We ran r2SCAN-L on WPd2 (Immm) (+2% biaxial strain in the (001) plane) and found that its DOS within ~0.2 eV of E_F is 0.602 states/eV per atom, its mean Fermi speed is 4.941 10⁵ m/s, its strain energy is 16.00 meV/atom and its mean biaxial stress (tension positive) is 8.615 GPa.
We ran DFT-PBEsol on In₃AlP₄ (R3m) (+2.25% shear strain between [11-20] and [0001]) (remark: doubtful) and found that its static ε_r is 13.
We ran r2SCAN+D3(BJ)-ATM on SrCdOTe (P63mc) and found that its heat of formation is -1.7 eV atom⁻¹.
We ran MS-B86bl on BaCa₃Zn₂ (P4mm) and found that its calculated energy band gap is 0.0 eV.